DFT results

Q: What does r²SCAN give for Co3Al4 (R-3m)?
A: The K_0 is 134 GPa.

Q: What does r²SCAN give for orthorhombic lithium strontium oxide (Li₂SrO₂) (Pnma)?
A: The K_0 is 87 GPa.

Q: What does r²SCAN give for La6AgSb5 (I4/mmm)?
A: The K_0 is 56 GPa.

Q: What does r²SCAN+rVV10 give for monoclinic BiAsS₃ (P2₁/c)?
A: The K_0 is 24 GPa.